* BPSG oxide with atomic ratios B/Si = 3/14 and P/Si = 2/14 (simulation cell Si28B6P4O75), one CO2 molecule, at one cell's lowest site, centred 2.71 Å from the nearest atom of the undisturbed glass, closest contact C to O 2.77 Å, at rest: r2SCAN+rVV10 (remark: the glass is a bond-switching model) harmonic vibrational frequency of the guest's highest mode with the glass atoms frozen 2410 1/cm, 2nd highest harmonic normal-mode frequency of the gas species with the glass network fixed 1360 1/cm, 3rd highest harmonic normal-mode frequency of the gas species with the glass network fixed 640 1/cm, 4th highest guest harmonic frequency in the frozen-host approximation 620 1/cm, 5th highest guest harmonic frequency in the frozen-host approximation 170 1/cm, 6th highest guest harmonic frequency in the frozen-host approximation 120 1/cm
* Si42C10O64 model of amorphous silicon oxycarbide containing 9 at.% carbon and no hydrogen, one CO molecule, at one cell's lowest site, centred 3.15 Å from the nearest atom of the undisturbed glass, closest contact C to O 2.96 Å, at rest: r2SCAN+rVV10 (remark: the glass is a bond-switching model; for the intact gas, which may also react with the glass) harmonic vibrational frequency of the guest's highest mode with the glass atoms frozen 2190 1/cm, 2nd highest harmonic normal-mode frequency of the gas species with the glass network fixed 190 1/cm, 3rd highest harmonic normal-mode frequency of the gas species with the glass network fixed 90 1/cm, 4th highest guest harmonic frequency in the frozen-host approximation 60 1/cm, 5th highest guest harmonic frequency in the frozen-host approximation 50 1/cm, 6th highest guest harmonic frequency in the frozen-host approximation 40 1/cm
* amorphous SiO2 network, one Ne atom, at one cell's bottleneck, in a ring of 9 Si and 9 O atoms, centred 2.62 Å from the nearest atom of the undisturbed glass, closest contact Ne to O 2.69 Å, at the transition state: r2SCAN+rVV10 (remark: a learned potential made the glass) harmonic vibrational frequency of the guest's highest mode with the glass atoms frozen 160 1/cm, 2nd highest harmonic normal-mode frequency of the gas species with the glass network fixed 50 1/cm
* amorphous Ga2O3, one H2 molecule, at one cell's lowest site, centred 2.44 Å from the nearest atom of the undisturbed glass, closest contact H to O 2.29 Å, at rest: r2SCAN+rVV10 (remark: a learned potential made the glass; for the intact gas, which may also react with the glass) harmonic vibrational frequency of the guest's highest mode with the glass atoms frozen 4320 1/cm, 2nd highest harmonic normal-mode frequency of the gas species with the glass network fixed 510 1/cm, 3rd highest harmonic normal-mode frequency of the gas species with the glass network fixed 430 1/cm, 4th highest guest harmonic frequency in the frozen-host approximation 370 1/cm, 5th highest guest harmonic frequency in the frozen-host approximation 360 1/cm, 6th highest guest harmonic frequency in the frozen-host approximation 200 1/cm
* hydrogenated amorphous silicon carbonitride (SiCN:H) with 39% H (modelled as Si36N22C28H54), one HF molecule, at one cell's lowest site, centred 1.89 Å from the nearest atom of the undisturbed glass, closest contact H to N 1.34 Å, at rest: r2SCAN+rVV10 (remark: the glass is a bond-switching model; for the intact gas, which may also react with the glass) harmonic vibrational frequency of the guest's highest mode with the glass atoms frozen 1300 1/cm, 2nd highest harmonic normal-mode frequency of the gas species with the glass network fixed 1290 1/cm, 3rd highest harmonic normal-mode frequency of the gas species with the glass network fixed 1250 1/cm, 4th highest guest harmonic frequency in the frozen-host approximation 360 1/cm, 5th highest guest harmonic frequency in the frozen-host approximation 180 1/cm, 6th highest guest harmonic frequency in the frozen-host approximation 110 1/cm
* a-SiOₓ (x = 1.5, Si44O66 model), one H2 molecule, at one cell's bottleneck, in a ring of 10 Si and 9 O atoms, centred 2.51 Å from the nearest atom of the undisturbed glass, closest contact H to O 2.22 Å, at the transition state: r2SCAN+rVV10 (remark: the glass is a bond-switching model) harmonic vibrational frequency of the guest's highest mode with the glass atoms frozen 4410 1/cm, 2nd highest harmonic normal-mode frequency of the gas species with the glass network fixed 430 1/cm, 3rd highest harmonic normal-mode frequency of the gas species with the glass network fixed 340 1/cm, 4th highest guest harmonic frequency in the frozen-host approximation 250 1/cm, 5th highest guest harmonic frequency in the frozen-host approximation 170 1/cm
* amorphous TiO2, one H2O molecule, at one cell's lowest site, centred 2.18 Å from the nearest atom of the undisturbed glass, closest contact H to O 1.60 Å, at rest: r2SCAN+rVV10 (remark: a learned potential made the glass; for the intact gas, which may also react with the glass) harmonic vibrational frequency of the guest's highest mode with the glass atoms frozen 3240 1/cm, 2nd highest harmonic normal-mode frequency of the gas species with the glass network fixed 3150 1/cm, 3rd highest harmonic normal-mode frequency of the gas species with the glass network fixed 1630 1/cm, 4th highest guest harmonic frequency in the frozen-host approximation 810 1/cm, 5th highest guest harmonic frequency in the frozen-host approximation 790 1/cm, 6th highest guest harmonic frequency in the frozen-host approximation 650 1/cm
* hydrogenated amorphous silicon carbonitride (SiCN:H) with 21% H (modelled as Si46N32C26H28), one CH4 molecule, at one cell's bottleneck, in a ring of 7 Si, 2 C and 5 N atoms, centred 0.42 Å from the nearest atom of the undisturbed glass, closest contact H to Si 1.86 Å, at the transition state: r2SCAN+rVV10 (remark: the glass is a bond-switching model; bonds of the glass change; for the intact gas, which may also react with the glass) 7th highest guest harmonic frequency in the frozen-host approximation 1380 1/cm, 8th highest guest harmonic frequency in the frozen-host approximation 1310 1/cm, 9th highest guest harmonic frequency in the frozen-host approximation 1280 1/cm, 10th highest guest harmonic frequency in the frozen-host approximation 820 1/cm, 11th highest guest harmonic frequency in the frozen-host approximation 640 1/cm, 12th highest guest harmonic frequency in the frozen-host approximation 460 1/cm
* glassy phosphosilicate network of composition Si32P4O74 with 0.125 P atoms per Si, one HCl molecule, at one cell's lowest site, centred 3.06 Å from the nearest atom of the undisturbed glass, closest contact H to O 1.86 Å, at rest: r2SCAN+rVV10 (remark: the glass is a bond-switching model; for the intact gas, which may also react with the glass) harmonic vibrational frequency of the guest's highest mode with the glass atoms frozen 2690 1/cm, 2nd highest harmonic normal-mode frequency of the gas species with the glass network fixed 460 1/cm, 3rd highest harmonic normal-mode frequency of the gas species with the glass network fixed 350 1/cm, 4th highest guest harmonic frequency in the frozen-host approximation 120 1/cm, 5th highest guest harmonic frequency in the frozen-host approximation 80 1/cm, 6th highest guest harmonic frequency in the frozen-host approximation 50 1/cm
* Si40O40N18C10H14 model of amorphous SiOCN with 11 at.% hydrogen, one triplet O2 molecule, at one cell's lowest site, centred 2.8 Å from the nearest atom of the undisturbed glass, closest contact O to H 2.66 Å, at rest: r2SCAN+rVV10 (remark: the glass is a bond-switching model; the search can miss sites where the gas takes an electron or reacts) harmonic vibrational frequency of the guest's highest mode with the glass atoms frozen 1630 1/cm, 2nd highest harmonic normal-mode frequency of the gas species with the glass network fixed 80 1/cm, 3rd highest harmonic normal-mode frequency of the gas species with the glass network fixed 80 1/cm, 4th highest guest harmonic frequency in the frozen-host approximation 70 1/cm, 5th highest guest harmonic frequency in the frozen-host approximation 50 1/cm
* organosilicate glass (SiCOH) with CH2 as a quarter of its bridges (modelled as Si32C16O48H32), one Xe atom, at one cell's bottleneck, in a ring of 11 Si, 3 C and 8 O atoms, centred 1.23 Å from the nearest atom of the undisturbed glass, closest contact Xe to H 2.44 Å, at the transition state: r2SCAN+rVV10 (remark: the glass is a bond-switching model) harmonic vibrational frequency of the guest's highest mode with the glass atoms frozen 130 1/cm, 2nd highest harmonic normal-mode frequency of the gas species with the glass network fixed 100 1/cm
* organosilicate glass (SiCOH) with CH3/Si = 1/3 (Si30C10O55H30 model), one CO molecule, at one cell's lowest site, centred 3.27 Å from the nearest atom of the undisturbed glass, closest contact O to H 2.89 Å, at rest: r2SCAN+rVV10 (remark: the glass is a bond-switching model; a lower site may be missing) harmonic vibrational frequency of the guest's highest mode with the glass atoms frozen 2190 1/cm, 2nd highest harmonic normal-mode frequency of the gas species with the glass network fixed 90 1/cm, 3rd highest harmonic normal-mode frequency of the gas species with the glass network fixed 80 1/cm, 4th highest guest harmonic frequency in the frozen-host approximation 50 1/cm, 5th highest guest harmonic frequency in the frozen-host approximation 40 1/cm
* a-Si:H with C_H = 10 at.% (simulation cell: H12Si108), one NH3 molecule, at one cell's bottleneck, centred 1.72 Å from the nearest atom of the undisturbed glass, closest contact H to H 1.70 Å, at the transition state: r2SCAN+rVV10 (remark: a learned potential made the glass; for the intact gas, which may also react with the glass; what the saddle joins is unconfirmed; a lower path may be missing; the top is approximate, as no saddle converged) 7th highest guest harmonic frequency in the frozen-host approximation 480 1/cm, 8th highest guest harmonic frequency in the frozen-host approximation 370 1/cm, 9th highest guest harmonic frequency in the frozen-host approximation 330 1/cm, 10th highest guest harmonic frequency in the frozen-host approximation 240 1/cm, 11th highest guest harmonic frequency in the frozen-host approximation 190 1/cm
* amorphous porous organosilicate (SiCOH) with a 2:3 molar ratio of methyl groups to silicon (Si27C18O45H54 structural model), one NH3 molecule, at one cell's bottleneck, centred 1.95 Å from the nearest atom of the undisturbed glass, closest contact H to H 2.35 Å, at the transition state: r2SCAN+rVV10 (remark: the glass is a bond-switching model; what the saddle joins is unconfirmed; one of the path's saddles is unconfirmed, so the barrier may be too low; a lower path may be missing) 7th highest guest harmonic frequency in the frozen-host approximation 220 1/cm, 8th highest guest harmonic frequency in the frozen-host approximation 140 1/cm, 9th highest guest harmonic frequency in the frozen-host approximation 120 1/cm, 10th highest guest harmonic frequency in the frozen-host approximation 80 1/cm, 11th highest guest harmonic frequency in the frozen-host approximation 70 1/cm
* hydrogenated amorphous silicon nitride (SiN:H) with 20% H (modelled as Si44N62H26), one CH4 molecule, at one cell's lowest site, centred 2.72 Å from the nearest atom of the undisturbed glass, closest contact H to H 2.21 Å, at rest: r2SCAN+rVV10 (remark: the glass is a bond-switching model) 13th highest guest harmonic frequency in the frozen-host approximation 100 1/cm
* amorphous La2O3 network, one H2O molecule, at one cell's lowest site, centred 2.51 Å from the nearest atom of the undisturbed glass, closest contact H to O 1.54 Å, at rest: r2SCAN+rVV10 (remark: a learned potential made the glass; for the intact gas, which may also react with the glass) 7th highest guest harmonic frequency in the frozen-host approximation 310 1/cm, 8th highest guest harmonic frequency in the frozen-host approximation 290 1/cm, 9th highest guest harmonic frequency in the frozen-host approximation 160 1/cm
* hydrogenated amorphous carbon (a-C:H) with 36% H (modelled as C96H54), one NO molecule, at one cell's bottleneck, centred 1.7 Å from the nearest atom of the undisturbed glass, closest contact N to H 1.81 Å, at the transition state: r2SCAN+rVV10 (remark: the glass is a bond-switching model; the search can miss sites where the gas takes an electron or reacts) harmonic vibrational frequency of the guest's highest mode with the glass atoms frozen 1870 1/cm, 2nd highest harmonic normal-mode frequency of the gas species with the glass network fixed 320 1/cm, 3rd highest harmonic normal-mode frequency of the gas species with the glass network fixed 240 1/cm, 4th highest guest harmonic frequency in the frozen-host approximation 180 1/cm, 5th highest guest harmonic frequency in the frozen-host approximation 120 1/cm
* Si28B24N54C8H10 model of amorphous SiBCN with 8 at.% hydrogen, one CH4 molecule, at one cell's lowest site, centred 2.84 Å from the nearest atom of the undisturbed glass, closest contact H to H 2.43 Å, at rest: r2SCAN+rVV10 (remark: the glass is a bond-switching model; for the intact gas, which may also react with the glass) harmonic vibrational frequency of the guest's highest mode with the glass atoms frozen 3120 1/cm, 2nd highest harmonic normal-mode frequency of the gas species with the glass network fixed 3110 1/cm, 3rd highest harmonic normal-mode frequency of the gas species with the glass network fixed 3100 1/cm, 4th highest guest harmonic frequency in the frozen-host approximation 2990 1/cm, 5th highest guest harmonic frequency in the frozen-host approximation 1550 1/cm, 6th highest guest harmonic frequency in the frozen-host approximation 1540 1/cm
* amorphous Nb2O5 network, one H2 molecule, at one cell's lowest site, centred 2.59 Å from the nearest atom of the undisturbed glass, closest contact H to O 2.38 Å, at rest: r2SCAN+rVV10 (remark: a learned potential made the glass) harmonic vibrational frequency of the guest's highest mode with the glass atoms frozen 4350 1/cm, 2nd highest harmonic normal-mode frequency of the gas species with the glass network fixed 420 1/cm, 3rd highest harmonic normal-mode frequency of the gas species with the glass network fixed 340 1/cm, 4th highest guest harmonic frequency in the frozen-host approximation 280 1/cm, 5th highest guest harmonic frequency in the frozen-host approximation 230 1/cm, 6th highest guest harmonic frequency in the frozen-host approximation 210 1/cm
* amorphous SiO2 with one OH group to six Si (modelled as Si36O75H6), one CH4 molecule, at one cell's lowest site, centred 3 Å from the nearest atom of the undisturbed glass, closest contact H to O 2.53 Å, at rest: r2SCAN+rVV10 (remark: the glass is a bond-switching model) 7th highest guest harmonic frequency in the frozen-host approximation 1320 1/cm, 8th highest guest harmonic frequency in the frozen-host approximation 1320 1/cm, 9th highest guest harmonic frequency in the frozen-host approximation 1310 1/cm, 10th highest guest harmonic frequency in the frozen-host approximation 270 1/cm, 11th highest guest harmonic frequency in the frozen-host approximation 240 1/cm, 12th highest guest harmonic frequency in the frozen-host approximation 160 1/cm
* organosilicate glass (SiCOH) with CH3/Si = 1 (Si22C22O33H66 model), one CH4 molecule, at one cell's bottleneck, centred 1.76 Å from the nearest atom of the undisturbed glass, closest contact H to H 2.08 Å, at the transition state: r2SCAN+rVV10 (remark: the glass is a bond-switching model; the gas only turns or shifts at the saddle; a lower path may be missing; the top is approximate, as no saddle converged) harmonic vibrational frequency of the guest's highest mode with the glass atoms frozen 3180 1/cm, 2nd highest harmonic normal-mode frequency of the gas species with the glass network fixed 3170 1/cm, 3rd highest harmonic normal-mode frequency of the gas species with the glass network fixed 3160 1/cm, 4th highest guest harmonic frequency in the frozen-host approximation 3030 1/cm, 5th highest guest harmonic frequency in the frozen-host approximation 1550 1/cm, 6th highest guest harmonic frequency in the frozen-host approximation 1550 1/cm
* amorphous Si2N2O network, one H2O molecule, at one cell's lowest site, centred 2.37 Å from the nearest atom of the undisturbed glass, closest contact H to O 1.72 Å, at rest: r2SCAN+rVV10 (remark: a learned potential made the glass; for the intact gas, which may also react with the glass) harmonic vibrational frequency of the guest's highest mode with the glass atoms frozen 3710 1/cm, 2nd highest harmonic normal-mode frequency of the gas species with the glass network fixed 3290 1/cm, 3rd highest harmonic normal-mode frequency of the gas species with the glass network fixed 1620 1/cm, 4th highest guest harmonic frequency in the frozen-host approximation 770 1/cm, 5th highest guest harmonic frequency in the frozen-host approximation 590 1/cm, 6th highest guest harmonic frequency in the frozen-host approximation 490 1/cm
* amorphous Si4O5N2 network, one H2O molecule, at one cell's bottleneck, in a ring of 6 Si, 1 N and 5 O atoms, centred 1.91 Å from the nearest atom of the undisturbed glass, closest contact H to O 1.88 Å, at the transition state: r2SCAN+rVV10 (remark: a learned potential made the glass; for the intact gas, which may also react with the glass) 7th highest guest harmonic frequency in the frozen-host approximation 340 1/cm, 8th highest guest harmonic frequency in the frozen-host approximation 290 1/cm
* amorphous AlN network, one He atom, at one cell's lowest site, centred 2.28 Å from the nearest atom of the undisturbed glass, closest contact He to Al 2.32 Å, at rest: r2SCAN+rVV10 (remark: a learned potential made the glass) harmonic vibrational frequency of the guest's highest mode with the glass atoms frozen 520 1/cm, 2nd highest harmonic normal-mode frequency of the gas species with the glass network fixed 390 1/cm, 3rd highest harmonic normal-mode frequency of the gas species with the glass network fixed 230 1/cm
* amorphous Si3N4 network, one He atom, at one cell's bottleneck, in a ring of 4 Si and 4 N atoms, centred 1.39 Å from the nearest atom of the undisturbed glass, closest contact He to N 2.04 Å, at the transition state: r2SCAN+rVV10 (remark: a learned potential made the glass) harmonic vibrational frequency of the guest's highest mode with the glass atoms frozen 960 1/cm, 2nd highest harmonic normal-mode frequency of the gas species with the glass network fixed 550 1/cm
* amorphous Al2O3 network, one H2 molecule, at one cell's bottleneck, in a ring of 4 Al and 4 O atoms, centred 1.73 Å from the nearest atom of the undisturbed glass, closest contact H to Al 1.83 Å, at the transition state: r2SCAN+rVV10 (remark: a learned potential made the glass) harmonic vibrational frequency of the guest's highest mode with the glass atoms frozen 4090 1/cm, 2nd highest harmonic normal-mode frequency of the gas species with the glass network fixed 1340 1/cm, 3rd highest harmonic normal-mode frequency of the gas species with the glass network fixed 1250 1/cm, 4th highest guest harmonic frequency in the frozen-host approximation 1160 1/cm, 5th highest guest harmonic frequency in the frozen-host approximation 810 1/cm
* a-SiOₓ (x = 1.75, Si40O70 model), one Ar atom, at one cell's lowest site, centred 3.44 Å from the nearest atom of the undisturbed glass, closest contact Ar to O 3.44 Å, at rest: r2SCAN+rVV10 (remark: the glass is a bond-switching model) harmonic vibrational frequency of the guest's highest mode with the glass atoms frozen 50 1/cm, 2nd highest harmonic normal-mode frequency of the gas species with the glass network fixed 40 1/cm, 3rd highest harmonic normal-mode frequency of the gas species with the glass network fixed 20 1/cm
* amorphous Al2SiO5 network, one N2 molecule, at one cell's lowest site, centred 2.48 Å from the nearest atom of the undisturbed glass, closest contact N to O 2.48 Å, at rest: r2SCAN+rVV10 (remark: a learned potential made the glass) harmonic vibrational frequency of the guest's highest mode with the glass atoms frozen 2460 1/cm, 2nd highest harmonic normal-mode frequency of the gas species with the glass network fixed 320 1/cm, 3rd highest harmonic normal-mode frequency of the gas species with the glass network fixed 280 1/cm, 4th highest guest harmonic frequency in the frozen-host approximation 210 1/cm, 5th highest guest harmonic frequency in the frozen-host approximation 180 1/cm, 6th highest guest harmonic frequency in the frozen-host approximation 100 1/cm
* amorphous HfSiO4 network, one Ne atom, at one cell's bottleneck, in a ring of 3 Hf, 4 Si and 7 O atoms, centred 1.46 Å from the nearest atom of the undisturbed glass, closest contact Ne to O 2.32 Å, at the transition state: r2SCAN+rVV10 (remark: a learned potential made the glass; the top is approximate, as no saddle converged) harmonic vibrational frequency of the guest's highest mode with the glass atoms frozen 340 1/cm, 2nd highest harmonic normal-mode frequency of the gas species with the glass network fixed 140 1/cm
* amorphous silicon oxyfluoride (SiOF) whose F atomic fraction is 7% (represented by Si36F8O68), one H2O molecule, at one cell's bottleneck, in a ring of 8 Si and 8 O atoms, centred 1.72 Å from the nearest atom of the undisturbed glass, closest contact H to F 1.91 Å, at the transition state: r2SCAN+rVV10 (remark: the glass is a bond-switching model) 7th highest guest harmonic frequency in the frozen-host approximation 270 1/cm, 8th highest guest harmonic frequency in the frozen-host approximation 220 1/cm